Task: estimate the r²SCAN result for Ag$_2$Si$_2$Sr (P4/nmm).
Answer: lightness in the CIE L*a*b* color space 79, CIE a* 1, b* (CIELAB color) 27 and chroma C* 27

Q: What does r²SCAN give for Al$_6$CuPd$_5$ (Cmmm)?
A: The lightness in the CIE L*a*b* color space is 68, the CIE a* is 32, the b* (CIELAB color) is -2 and the chroma C* is 32.

Q: What does r²SCAN give for C$_2$Hf$_8$O (C2/m)?
A: The lightness in the CIE L*a*b* color space is 73, the CIE a* is 1, the b* (CIELAB color) is 0.00 and the chroma C* is 1.

Task: estimate the r²SCAN result for Hf3Pt4Si4 (Immm).
Answer: lightness in the CIE L*a*b* color space 74, CIE a* 1, b* (CIELAB color) 1 and chroma C* 2

Task: estimate the r²SCAN result for AsLaPPd$_2$ (P4/nmm).
Answer: lightness in the CIE L*a*b* color space 71, CIE a* -1, b* (CIELAB color) -1 and chroma C* 2

Task: estimate the r²SCAN+rVV10 result for As$_3$Ba$_6$O$_2$ (I4/mmm).
Answer: lightness in the CIE L*a*b* color space 54, CIE a* -4, b* (CIELAB color) -6 and chroma C* 7

Q: What does r²SCAN give for Mg$_2$Pt$_9$Ti (P4/mmm)?
A: The lightness in the CIE L*a*b* color space is 86, the CIE a* is -1, the b* (CIELAB color) is 3 and the chroma C* is 3.

Task: estimate the r²SCAN result for CuLaP (P$\bar{6}$m2).
Answer: lightness in the CIE L*a*b* color space 72, CIE a* -2, b* (CIELAB color) 7 and chroma C* 7

Q: What does r²SCAN give for Au2ZrGa (Fm-3m)?
A: The lightness in the CIE L*a*b* color space is 82, the CIE a* is 2, the b* (CIELAB color) is 9 and the chroma C* is 9.

Q: What does r²SCAN give for InMg$_2$Pt$_5$ (Pbam)?
A: The lightness in the CIE L*a*b* color space is 86, the CIE a* is -1, the b* (CIELAB color) is 5 and the chroma C* is 5.

Task: estimate the r²SCAN result for MoMnCo4 (F-43m).
Answer: lightness in the CIE L*a*b* color space 81, CIE a* 1, b* (CIELAB color) 0.00 and chroma C* 1

Task: estimate the r²SCAN result for Cu$_2$SrZn$_5$ (Immm).
Answer: lightness in the CIE L*a*b* color space 92, CIE a* -1, b* (CIELAB color) 5 and chroma C* 5

Task: estimate the r²SCAN result for Al$_3$Ni$_2$Zr (P6/mmm).
Answer: lightness in the CIE L*a*b* color space 76, CIE a* 1, b* (CIELAB color) 4 and chroma C* 4

Q: What does r²SCAN give for CoCu$_2$Ni$_2$ (P$\bar{3}$m1)?
A: The lightness in the CIE L*a*b* color space is 84, the CIE a* is 1, the b* (CIELAB color) is 3 and the chroma C* is 3.

Task: estimate the r²SCAN result for Cu$_2$PdPtSc$_4$ (R$\bar{3}$m).
Answer: lightness in the CIE L*a*b* color space 68, CIE a* 9, b* (CIELAB color) 21 and chroma C* 23

Q: What does r²SCAN give for La2ScSnC (P4/mmm)?
A: The lightness in the CIE L*a*b* color space is 73, the CIE a* is -2, the b* (CIELAB color) is 3 and the chroma C* is 4.

Task: estimate the r²SCAN result for Ho5In3 (P63/mcm).
Answer: lightness in the CIE L*a*b* color space 79, CIE a* -1, b* (CIELAB color) 11 and chroma C* 11

Q: What does r²SCAN give for Ca2Au2InGa3 (Cm)?
A: The lightness in the CIE L*a*b* color space is 80, the CIE a* is 1, the b* (CIELAB color) is -2 and the chroma C* is 2.

Q: What does r²SCAN give for YPdZnGa2 (I-4m2)?
A: The lightness in the CIE L*a*b* color space is 74, the CIE a* is 14, the b* (CIELAB color) is 10 and the chroma C* is 17.

Task: estimate the r²SCAN+rVV10 result for La2Ni2I (P-6m2).
Answer: lightness in the CIE L*a*b* color space 71, CIE a* 1, b* (CIELAB color) -1 and chroma C* 2

Q: What does r²SCAN give for Mg$_2$Pd$_3$Y$_3$ (P6$_3$/mcm)?
A: The lightness in the CIE L*a*b* color space is 81, the CIE a* is -2, the b* (CIELAB color) is 15 and the chroma C* is 15.

Task: estimate the r²SCAN result for La2NiSn3 (Cm).
Answer: lightness in the CIE L*a*b* color space 77, CIE a* 2, b* (CIELAB color) 3 and chroma C* 4

Task: estimate the r²SCAN result for Ta$_3$Zr (Cmmm).
Answer: lightness in the CIE L*a*b* color space 73, CIE a* 16, b* (CIELAB color) 5 and chroma C* 17

Task: estimate the r²SCAN result for Ca2Pd3Al4Si (P-4m2).
Answer: lightness in the CIE L*a*b* color space 83, CIE a* -1, b* (CIELAB color) 5 and chroma C* 5

Task: estimate the r²SCAN result for Ni2IrPdAl4 (R-3m).
Answer: lightness in the CIE L*a*b* color space 71, CIE a* 13, b* (CIELAB color) 8 and chroma C* 15

Q: What does r²SCAN give for BaCu$_2$Sn$_2$ (C2/m)?
A: The lightness in the CIE L*a*b* color space is 76, the CIE a* is -3, the b* (CIELAB color) is 2 and the chroma C* is 4.

Task: estimate the r²SCAN result for InIrTi$_4$ (C2/m).
Answer: lightness in the CIE L*a*b* color space 79, CIE a* 0.00, b* (CIELAB color) 4 and chroma C* 4

Task: estimate the r²SCAN result for Pd$_4$Se$_8$Sn (F$\bar{4}$3m).
Answer: lightness in the CIE L*a*b* color space 74, CIE a* -7, b* (CIELAB color) 7 and chroma C* 10

Q: What does r²SCAN give for BiO$_4$Te (C2/c)?
A: The lightness in the CIE L*a*b* color space is 46, the CIE a* is -4, the b* (CIELAB color) is -4 and the chroma C* is 6.

Task: estimate the r²SCAN result for HfZn$_6$Zr$_2$ (P6/mmm).
Answer: lightness in the CIE L*a*b* color space 74, CIE a* 1, b* (CIELAB color) 4 and chroma C* 4

Task: estimate the r²SCAN result for AuGa$_2$Sc$_4$Zn (R$\bar{3}$m).
Answer: lightness in the CIE L*a*b* color space 75, CIE a* 1, b* (CIELAB color) 1 and chroma C* 2

Q: What does r²SCAN give for Al$_{11}$LaNi (C2/m)?
A: The lightness in the CIE L*a*b* color space is 90, the CIE a* is 1, the b* (CIELAB color) is 2 and the chroma C* is 2.